First-principles data

When the (10-11) lonsdaleite Ge surface (terminated by half a plane of Ge over Ge) is calculated with r2SCAN, the workfunction is 4.53 eV. In experiments on Ge (Fd-3m), the work function is 4.5 eV (contact potential).